Formula  Space group  Functional  Formation enthalpy [eV atom⁻¹]
orthorhombic C4H3N3O  #33  r2SCAN+rVV10  -0.1
rhombohedral Rh2AgB  #160  r²SCAN  -0.2